crystal & symmetry & method & result \\
\hline
orthorhombic C2H4N6O & Pnn2 & r2SCAN+rVV10 & E_form -0.06 eV/atom \\
triclinic C16H13Cl & P-1 & r2SCAN+rVV10 shifted to the HSE06 gap & lowest photon energy with direct absorption coefficient α_dir ≥ 1 μm⁻¹ 4.12 eV; calculated excess of the optical onset over the energy gap 0.11 eV; lowest photon energy with direct absorption coefficient α_dir ≥ 10 μm⁻¹ 4.19 eV; direct-transition absorption coefficient α(589 nm) 0.00 per μm; ideal solar cell efficiency for a 0.5 μm thick absorber with direct absorption only 0.0 % \\